First-principles data

ordered AlAs0.75P0.25 (P-43m) by DFT-PBE → empirical-model Hv 6.251 GPa, vL (polycrystal) 6.187 km s⁻¹, polycrystalline shear wave velocity 3.543 km s⁻¹, Debye temperature from elastic wave velocities 412.7 K